First-principles data

r2SCAN+rVV10 gives trigonal Mg2PBr [P3m1, no. 156] a calculated density of 2.91 g/cc and a cohesive energy of the solid of 3.27 eV per atom.